r²SCAN run on YTaB4 in Pbam finished: volume = 11 Å³ per atom
r2SCAN+rVV10 run on Ta2V3Ru in P63/mmc finished: net magnetic moment μ = 0.0 μ_B/atom
r2SCANh run on Ca7CuPd8Te8O48 in P-1 (remark: the magnetic order is undecided) finished: net magnetic moment μ = 0.0 μ_B/atom
HSE06, as a correction to r2SCAN+rVV10 run on SrGe7N10 in Pc, (0 1 0)-oriented surface, atoms: as cut finished: IP (HSE06) = 4.79 eV, depth of the HSE06 conduction band minimum below the vacuum level = 1.02 eV
r2SCAN+rVV10 run on AgZnInSe3 in C2221 finished: modulus of rigidity (G) = 17 GPa, Young's modulus (Y) = 46 GPa
r²SCAN run on La6Ir3Ga in P21/m, (2 0 -1)-oriented surface finished: vacuum work function = 3.0 eV
GGA-PBEsol run on ZrPdSi in Pnma finished: density ρ = 7.78 g/cm³, energy above the convex hull of competing phases = -114 meV per atom, N(E_F) = 0.09 per eV per atom
r²SCAN run on GdYO2 in P63/mmc, Br in an interstitial position (Br_i) finished: change in total cell magnetisation on addition of one bromine atom = 0.70 Bohr magnetons
r²SCAN run on NiAl31O48 in P1 finished: E_f = -3.2 eV/atom
r²SCAN run on Fe3GaAl2 in P63/mmc, (10-11) surface finished: vacuum work function = 4.2 eV
r2SCAN+rVV10 run on Sr3ZnSe4 in P-43m finished: E_f = -1.6 eV/atom
r²SCAN run on Ba2RhCu in P63/mmc, (0001)-oriented surface finished: r2SCAN molecular adsorption energy of N2 = -0.19 eV
r²SCAN run on Rh3Sn in Pm-3m, spin-restricted finished: volume = 15 Å³ per atom
r²SCAN run on UPd2Si2 in I4/mmm finished: elongation of the Wulff shape = 1, degree of flatness of the equilibrium particle shape = 1.07, percentage of total facet area from the dominant form in the equilibrium morphology = 40.5 %, Wulff-averaged surface energy = 1.47 J/m², E_f of a 5 nm nanoparticle = -0.541 eV/atom, Wulff crystal sphericity = 0.94
r²SCAN run on OsPt15B16 in Cm finished: density ρ = 14.73 g/cm³, energy above the convex hull of competing phases = 61 meV per atom, cohesive energy = 6.17 eV/atom, N(E_F) = 0.33 per eV per atom
HSE run on GeP4Se8 in F-43m finished: computed E_gap = 0.6 eV